Simulation summary

Cs2YF6 (space group Fm-3m) by r²SCAN → volume 22.1 Å³ per atom
LiCs3Si5 (space group P4mm) by r²SCAN → volume 39.6 Å³ per atom
Li3NiFe2F12 (space group I41md) by r²SCAN+U → volume 10.6 Å³ per atom
FeMn2Ca3Ge3 (space group Pmmn) by r²SCAN → volume 20.9 Å³ per atom
Bi2Zr3Te (space group P63/mmc), no spin by r²SCAN → volume 26.6 Å³ per atom
BaCdC2O6 (space group R-3c) by HSE → volume 14.0 Å³ per atom
K2CoI4 (space group P21) by r²SCAN+U → volume 42.0 Å³ per atom
Rb3SbBrCl5 (space group P1), no spin by r²SCAN+rVV10 → volume 35.2 Å³ per atom
BePtMn (space group P4/nmm) by r²SCAN → volume 13.8 Å³ per atom
CaO6Br (space group P21/m) by r²SCAN → volume 16.9 Å³ per atom
BeB5P3 (space group P-42m) by GGA-PBE → volume 10.0 Å³ per atom
AcHCl2 (space group P63/mmc) by rev-vdW-DF2 → volume 24.4 Å³ per atom
BiPd3 (space group P63/mmc) by r²SCAN → volume 17.3 Å³ per atom
RbSiF5 (space group Pna21) by PBE0 → volume 15.3 Å³ per atom
Mg3H21B5 (space group Cc) by r²SCAN → volume 9.8 Å³ per atom
Cd2Ca2KP3 (space group R-3m) by r²SCAN+rVV10 → volume 24.6 Å³ per atom